Simulation summary

crystal, system, theory, d_min(S_ads-Pd_surf) [Å]
H2S on the bare palladium (111) surface, "not dissociated, surface concentration 0.95E14 cm-2", RPBE, 2.36